Computed values

With r2SCAN, we obtain for Hf₄Se₅S (C2/m) a nearest neighbours (Hf–S) of 2.48 Å and a nearest neighbours (Hf–Se) of 2.64 Å.
Calculations on Li₆AgBr₈ (Fm-3m) with r2SCAN yield a theoretical band gap of 0.00 eV.
Calculations on Sc₃IrPd₂ (Cmmm) with r2SCAN yield a states at the Fermi level per eV per atom of its element (Sc 3d) of 0.51, a states at the Fermi level per eV per atom of its element (Ir 5d) of 0.36 and a states at the Fermi level per eV per atom of its element (Pd 4d) of 0.22.
Calculations on TiRhCuZn (I-4m2) with r2SCAN yield a colour CIELAB (L*) of 78, a colour CIELAB (a*) of 2, a colour CIELAB (b*) of 1 and a colour CIELAB (C*) of 2.
Calculations on Y2Br2Cl (C2/m) with r2SCAN+rVV10 shifted to the HSE06 gap yield a theoretical onset above band gap of 0.10 eV, an onset of direct absorption at 10 per μm of 1.39 eV, a direct absorption at 589 nm of 25 per μm and an efficiency of an ideal solar cell 0.5 μm thick by direct absorption of 29.9 %.
Calculations on Ag₄B₉Se₉ (P-1) with r2SCAN shifted to the HSE06 gap yield a refractive index at 589 nm (at 47° from a) of 2.51, a refractive index at 589 nm (at 43° from a) of 2.65 and a refractive index at 589 nm (at 27° from c) of 2.75.
Calculations on W₄Mo₄Cr (Fmmm) with r2SCAN yield an elastic constant (C11) of 467 GPa, an elastic constant (C12) of 181 GPa, an elastic constant (C13) of 221 GPa, an elastic constant (C22) of 513 GPa, an elastic constant (C23) of 179 GPa and an elastic constant (C33) of 471 GPa.
With r2SCAN, we obtain for Co₄Ni₇Pt (P-1) a states at the Fermi level per eV per atom of its element (Co 3d) of 0.77, a states at the Fermi level per eV per atom of its element (Ni 3d) of 0.77 and a states at the Fermi level per eV per atom of its element (Pt 5d) of 0.45.